First-principles data

## Tl5AcSe4 [C2/m]
r2SCAN+rVV10 shifted to the HSE06 gap results
theoretical E_onset − Eg: 0.73 eV
photon energy hν at the 10 per micron onset of direct absorption: 1.92 eV
α_dir(589 nm): 13 per μm
ideal solar cell efficiency η (thickness L = 0.5 μm, direct absorption): 13.4 %